r2SCAN predicts that ordered Rb0.25K0.75BrF in Amm2, no. 38 has a mean distance from Rb to its 5 nearest neighbours of 2.775 Å.
HSE06 gives the cesium rubidium nickel oxide CsRbNiO2 in Cmcm, no. 63 a mean distance from Rb to its 5 nearest neighbours of 3.044 Å.